Simulation summary

With r²SCAN, we obtain for the neutral Cu vacancy (V_{Cu}) (site 1 of 3) in intermetallic Ti5Cu3Al2 [P3m1] (40-atom cell) a DOS near EF (about ±0.4 eV) of 0.793 states/eV per atom. With MS-B86bl, we obtain for O substituting for N (site 2 of 3) in Ti7C2N5 [R-3m] (20% O) a DOS near EF (about ±0.4 eV) of 0.419 states/eV per atom. Calculations on a neutral C interstitial (C_{i}) in intermetallic Ru2CoAl3 [P4/nmm] (24-atom cell) with LDA yield a DOS near EF (about ±0.4 eV) of 0.462 states/eV per atom. Calculations on H replacing O (H_{O}) (next to 2 Cu) in barium copper oxide Ba2CuO3 [Immm] (1 in 15) with PBEsol yield a DOS near EF (about ±0.4 eV) of 0.154 states/eV per atom. Calculations on Ge substituting for Sn (8-fold site) in Y2Sc4Sn3O2 [I4/mmm] (1 in 9) with r²SCAN+SOC yield a DOS near EF (about ±0.4 eV) of 0.498 states/eV per atom. Calculations on Sb replacing Zn (Sb_{Zn}) in ZnTi2N MAX phase (1 in 8) with PBEsol yield a DOS near EF (about ±0.4 eV) of 0.479 states/eV per atom. With r²SCAN, we obtain for intermetallic SrIr2GaSn [P4/nmm] a DOS near EF (about ±0.4 eV) of 0.409 states/eV per atom. With SCAN, we obtain for Mg19CdAu12 [P312] (remark: doubtful) a DOS near EF (about ±0.4 eV) of 0.318 states/eV per atom. Calculations on LaNiBi [P63/mmc] with PBEsol yield a DOS near EF (about ±0.4 eV) of 0.553 states/eV per atom. Calculations on Si substituting for In in Hf3InN [Cmcm] (1 in 6) with MGGAC yield a DOS near EF (about ±0.4 eV) of 0.443 states/eV per atom. Calculations on a neutral Mg-on-Ag antisite in SrMgAgZn [R3m] (32-atom cell) with WC yield a DOS near EF (about ±0.4 eV) of 0.547 states/eV per atom. With HSE06, we obtain for Ir substituting for Co (site 2 of 4) in Co4Si5 [P21/m] (1 in 16) a DOS near EF (about ±0.4 eV) of 0.127 states/eV per atom. Calculations on Na replacing Ca (Na_{Ca}) in 6R-calcium disilicide [R-3m] (1 in 8) with PBEsol yield a DOS near EF (about ±0.4 eV) of 0.163 states/eV per atom. Calculations on the palladium silicide Pd3Si4 [C2/m] with LDA (VWN) yield a DOS near EF (about ±0.4 eV) of 0.333 states/eV per atom. With LDA, we obtain for PbSnCd2As2Sb2 [P1] a DOS near EF (about ±0.4 eV) of 0.150 states/eV per atom. Calculations on Ge replacing Si (Ge_{Si}) in orthorhombic Pt3Si (1 in 8) with r²SCAN+rVV10+SOC yield a DOS near EF (about ±0.4 eV) of 0.299 states/eV per atom. Calculations on intermetallic Y6GaBi2 [P-62m] with r²SCAN yield a DOS near EF (about ±0.4 eV) of 1.246 states/eV per atom. Calculations on intermetallic W4Ag [I4/m] with SCAN yield a DOS near EF (about ±0.4 eV) of 0.735 states/eV per atom. Calculations on Cr replacing In (Cr_{In}) in intermetallic Pd3In [Pm-3m] (1 in 8) with v2-sregTM yield a DOS near EF (about ±0.4 eV) of 0.762 states/eV per atom, a spin polarisation in the vicinity of the Fermi level of 10.12 % and a max. atomic spin moment ms of 2.861 μB. With BLYP, we obtain for a neutral O interstitial (O_{i}) in intermetallic Pt7Ni [Fm-3m] (32-atom cell) a DOS near EF (about ±0.4 eV) of 1.376 states/eV per atom, a spin polarisation in the vicinity of the Fermi level of -16.42 % and a max. atomic spin moment ms of 0.779 μB. Calculations on Mg substituting for Al (next to 5 As and 1 P) in GaAl6P3As4 [C2/m] (1 in 18) with r²SCAN yield a DOS near EF (about ±0.4 eV) of 0.340 states/eV per atom. With r²SCAN, we obtain for the neutral Ge vacancy (V_{Ge}) (site 1 of 6) in tin germanide Sn4Ge3 [P1] (28-atom cell) (remark: doubtful: a label or description may not fit the structure that was computed) a DOS near EF (about ±0.4 eV) of 0.239 states/eV per atom. Calculations on V6AsP [Pm-3] with LAK yield a DOS near EF (about ±0.4 eV) of 0.626 states/eV per atom. Calculations on LaNbPO [P4/nmm] with r²SCAN yield a DOS near EF (about ±0.4 eV) of 0.377 states/eV per atom.